Computed values

According to r²SCAN, a Te-for-As substitution (Te$_{\mathrm{As}}$) in cubic GaAs (q = +1) has a Te displacement from the ideal lattice site of 0.00 Å.